{"formula": "CoPO4", "sg": "P2_1, no. 4", "xc": "r2SCAN+U shifted to the HSE06 gap", "n at 589 nm along the indicatrix axis 59° from the crystallographic c axis": 1.82, "refractive index along the b axis at 589 nm": 1.87, "refractive index at 589 nm in a direction 30° from the a axis": 1.91}
{"formula": "Cd5GeBr12", "sg": "C2/m, no. 12", "xc": "r2SCAN+rVV10 shifted to the HSE06 gap", "refractive index n for 589 nm light polarised normal to (001)": 2.12, "refractive index along the b axis at 589 nm": 2.17, "real part of the refractive index for E ∥ a at 589 nm": 2.17}